inverse spinel Zn2SnO4 in #91, Cu_Sn; HSE06 (remark: this charge state isn't settled); distance from the Cu atom to its nearest neighbour, O (charge -2): 1.96 Å; displacement of the Cu atom from the lattice site (charge -2): 0.04 Å
rhombohedral LaAlO3 in R-3c, interstitial Cu; r2SCAN; distance from the Cu atom to its nearest neighbour, O (charge +3): 1.82 Å; distance from the Cu atom to its nearest neighbour, O (charge +2): 1.89 Å; distance from the Cu atom to its nearest neighbour, O (charge +1): 1.93 Å; distance from the Cu atom to its nearest neighbour, O (charge 0): 2.02 Å
hexagonal La2O3, Cu_La; HSE06; distance from the Cu atom to its nearest neighbour, O (charge -2): 1.85 Å; displacement of the Cu atom from the lattice site (charge -2): 1.06 Å; distance from the Cu atom to its nearest neighbour, O (charge -4): 2.20 Å; displacement of the Cu atom from the lattice site (charge -4): 1.66 Å